DFT results

1. KAu2 [Imma]: AM05 density of states within about 0.2 eV of the Fermi level 0.217 states/eV per atom
2. BaPd2Cu3 [P6/mmm]: PET-OMat-S (machine-learned potential) energy of formation -0.23 eV per atom